When the cubic zinc peroxide(110) surface (8.6 Å thick film) is calculated with LAK (remark: doubtful: it includes the strain energy of another functional's geometry), the surface energy σ is 1.50 J/m^2.

When In substituting for P in Mg2PN3 [Cmc21] (1 in 8) is calculated with mBEEF (remark: doubtful: it includes the strain energy of another functional's geometry), the substitution energy E_sub is 7.83 eV.

When a neutral platinum-on-sulfur antisite defect (Pt_S) (site 6 of 6) in HfNbPtS6 [P3m1] (36-atom simulation cell) is calculated with HSE06+D3(BJ), the DOS within ~0.4 eV of E_F is 0.219 states/eV per atom.

When the SrCu2As2(100) surface [P4/nmm] (4.2 Å thick film) is calculated with r2SCAN, the nearest-neighbor distance averaged over all atoms is 2.515 Å, the film thickness t from the outermost nuclear positions is 2.789 Å and the shortest nearest-neighbor distance is 2.372 Å.

When antimony incorporated on the tin sublattice (Sb_Sn) in SnGe5SeTe5 [P1] (substituted fraction x = 1/4) is calculated with TM (remark: doubtful: it includes the strain energy of another functional's geometry), the substitution energy E_sub is 1.01 eV.

We ran HSE06 on the MgCdHgTe3(010) surface [Cm] (4.6 Å thick film) and found that its electron affinity (EA) is 3.20 eV.

When the Y3PtAu2In3(10-10) surface [P-62m] (13.3 Å thick film) is calculated with HSE06, the theoretical bandgap is 0.00 eV.

We ran LDA on nickel incorporated on the ruthenium sublattice (Ni_Ru) in Ru3Ir [P6_3/mmc] (substituted fraction x = 1/18) and found that its DOS within ~0.4 eV of E_F is 0.898 states/eV per atom.

When a neutral Sc-on-Pt antisite in Sc4Pt2AgCu [R-3m] (32-atom cell) is calculated with r2SCAN, the DOS within ~0.4 eV of E_F is 0.712 states/eV per atom.

When RbNaPb2SbAs [Cm] is calculated with PBEsol, the mean atomic volume is 33.5 A^3/atom.

When the TiMo2(110) surface [I4/mmm] (4.4 Å thick film) is calculated with HSE06, the DOS within ~0.2 eV of E_F is 0.914 states/eV per atom.

When Ca2Mg3Pd [R-3m] is calculated with r2SCAN, the enthalpy of formation is -0.29 eV atom⁻¹.

We ran r²SCAN+SOC on the Pd4BiAs3(010) surface [Imm2] (6.0 Å thick film) and found that its DOS within ~0.2 eV of E_F is 0.603 states/eV per atom.

When the (11-20) surface of MoN2 (molybdenum dinitride) [P-6m2] (8.7 Å thick film) is calculated with r2SCAN, the work function is 3.21 eV.

We ran HSE06 on a neutral Fe vacancy in Zr4FeCo [I422] (24-atom cell, from the pure elements) (remark: doubtful: it includes the strain energy of another functional's geometry) and found that its formation energy is 0.64 eV.

When the (110) surface of Ti2Ga3 [P4/m] (4.4 Å film) is calculated with HSE06, the work function is 3.76 eV.